DFT results

Q: What does HSE06 hybrid DFT give for GeSiC (P3m1) (-3% uniaxial strain along [0001])?
A: The density of states within about 0.2 eV of the Fermi energy is 0.132 states/eV per atom and the uniaxial stress σ (positive in tension) is -9.822 GPa.

Task: estimate the SCAN result for Sr3PdAs4 (Immm).
Answer: density of states within about 0.2 eV of the Fermi energy 0.235 states/eV per atom